First-principles data

According to PBEsol ΔSCF on r2SCAN+rVV10 geometries, a surface W atom (bonded to 10 W, and to O of the adsorbate; level with the adsorbate-free surface's top heavy atom; one of 2 alike) beside reacted N2O (split into N2 (on W) and O (on W)) on clean (110) surface of tungsten (coverage = 0.88/nm2) (remark: its lab check passed, but had no case like this; other products may be lower) has a BE(W 4f7/2) relative to the Fermi edge with single-line experimental calibration of 31.30 eV and a W 4f7/2 BE shift from the substrate signal of -0.09 eV.